First-principles data

Formula  Space group  Method  Remark  Formation energy per atom [eV atom⁻¹]
SrSiNb2O8  C2/m  LDA  doubtful: it includes the strain energy of another functional's geometry  -3.0
Na2MgC2O6  R-3m  PBEsol  -  -1.9
CaLaAsS  R3m  r²SCAN  -  -2.1
intermetallic In3Sc2Au2Zn  P-4m2  optB86b-vdW  doubtful: it includes the strain energy of another functional's geometry  -0.4
Pb3Hf2O7  I4/mmm  WC  -  -2.4
NbSiSb  P4/nmm  SCAN  doubtful: it includes the strain energy of another functional's geometry  -0.5
intermetallic LaY2Cd  P4/mmm  HSE06  doubtful: it includes the strain energy of another functional's geometry  -0.2
intermetallic Y2LiSn  P4/mmm  revTPSS  doubtful: it includes the strain energy of another functional's geometry  -0.5